The point defect Nb_Zr (site 1 of 3) in trigonal Zr3HfS7Se [P3m1, trigonal] (1/9 substitution) was studied in r2SCAN+D3(BJ), where its largest spin moment on one atom equals 0.516 μB.

the trigonal FeSrO6I(11-20) surface [P312, trigonal] (10.4 Å thick film) was studied in BLYP (remark: not the ground state), where its largest spin moment on one atom equals 2.989 μB.

The (11-20) surface of InNiO3 [R3c] (7.8 Å film) was studied in r2SCAN+rVV10, where its largest spin moment on one atom equals 1.056 μB.

Within HSEsol, SrMn2F6 [C2/m] (remark: not the ground state) is found to have a largest spin moment on one atom of 4.405 μB.

Within PBEsol0, the point defect V_Cs[0] in monoclinic CsGaSe2 (cesium gallium selenide) [C2/c, monoclinic] (32 atoms/cell) is found to have a largest spin moment on one atom of 0.083 μB.

Within GGA-PBEsol, the cubic Ti-Mn-Ir-Sn compound TiMnIrSn(110) surface [F-43m, cubic] (8.7 Å thick film) is found to have a largest spin moment on one atom of 3.466 μB.

Within mBEEF, Mg substituting for In in CaInGaF6 [P312] (25% Mg) (remark: doubtful: the result may have an error that comes from the set-up or the analysis) is found to have a largest spin moment on one atom of 0.173 μB.

Within OFR2, triclinic Sn11InO6F6Br6 [P1, triclinic] is found to have a largest spin moment on one atom of 0.409 μB.

Within r2SCAN+rVV10, the tetragonal Sc-Cr-Ga compound ScCr2Ga4(101) surface [I4/mmm, tetragonal] (11.8 Å thick film) (remark: doubtful: the cells may be in different spin or electronic states, so their differences needn't come from the stated change) is found to have a largest spin moment on one atom of 3.530 μB.

Within r²SCAN, the tetragonal MoCs2OF5(100) surface [I4mm, tetragonal] (9.7 Å thick film) is found to have a largest spin moment on one atom of 0.534 μB.

BaCe2ZnS5 [I4/mcm] was studied in vdW-DF2, where its largest spin moment on one atom equals 0.964 μB.

The (001) surface of tetragonal Ba2NiN2 (barium nickel nitride) [I4/mmm, tetragonal] (18.9 Å thick film) was studied in r²SCAN, where its largest spin moment on one atom equals 1.084 μB.

trigonal LaIrRhO6 (lanthanum iridium rhodium oxide) [P312, trigonal] was studied in HSE (remark: not the ground state), where its largest spin moment on one atom equals 1.358 μB.

Within HISS, the point defect V_Al[0] in tetragonal Sr2FeAlO6 (strontium iron aluminum oxide) [P4/mmm, tetragonal] (40 atoms/cell) is found to have a largest spin moment on one atom of 3.231 μB.

monoclinic Fe2Sr2BaSi4O14 [C2, monoclinic] was studied in GGA-PBEsol, where its largest spin moment on one atom equals 3.877 μB.

Within r²SCAN, the point defect C_P in a sheet of CaPS3 (1/6 substitution) (remark: doubtful: the cell's symmetry or starting geometry may have kept it from a lower structure) is found to have a largest spin moment on one atom of 0.191 μB.

Within r²SCAN, Br substituting for O (site 4 of 4) in Ba2VO4 [P21/c] (1 in 16) (remark: doubtful: two programs disagree under PBEsol) is found to have a largest spin moment on one atom of 1.223 μB.

Within MS1, AgCrTe2 [R-3m] is found to have a largest spin moment on one atom of 3.096 μB.

The point defect Ge_P in tetragonal H6PNO4 [I-42d, tetragonal] (1/4 substitution) was studied in mBEEF (remark: doubtful: the cell's symmetry or starting geometry may have kept it from a lower structure), where its largest spin moment on one atom equals 0.218 μB.

the tetragonal Fe-Co-Ni compound FeCoNi3(100) surface [I4mm, tetragonal] (3.7 Å thick film) was studied in HSE, where its largest spin moment on one atom equals 3.323 μB.

Within r²SCAN, the point defect H_i[0] in rhombohedral NiMoF6 (nickel molybdenum fluoride) [R-3, rhombohedral] (32 atoms/cell) (remark: doubtful: the result may have an error that comes from the set-up or the analysis) is found to have a largest spin moment on one atom of 1.729 μB.

The point defect W_i[0] in monoclinic CuInW2O8 (copper indium tungsten oxide) [P2, monoclinic] (24 atoms/cell) was studied in r2SCAN+rVV10 (remark: doubtful: differences from other cells or methods may come from unequal k-meshes, smearings or other settings), where its largest spin moment on one atom equals 0.863 μB.

monoclinic MnCl4 (manganese chloride) [P2/c, monoclinic] was studied in r²SCAN, where its largest spin moment on one atom equals 2.828 μB.

Within HSE, the point defect V_Pd[0] in tetragonal Fe-Rh-Pd compound Fe2RhPd [P4/mmm, tetragonal] (32 atoms/cell) is found to have a largest spin moment on one atom of 3.716 μB.